First-principles data

crystal, case, theory, remark, result
GaN, "Br_N defect, direction-averaged, defect charge +2, carrier-phonon scattering not included", r2SCAN + T-matrix and Boltzmann transport, this method missed its lab check on dopants that give free carriers; the defect's scattering is probably a little low, defect concentration n_d that lowers κ_L by 10% at 300 K 3.7e+18 cm^-3; defect concentration n_d that lowers κ_L by 50% at 300 K 5.7e+19 cm^-3
"anion fragmentation (Ta(CF3)F4⁻ → TaF4 + CF3⁻, gas phase)", -, ωB97M-V//ωB97X-D3(BJ), not checked against measurements, dissociation energy D_0 2.78 eV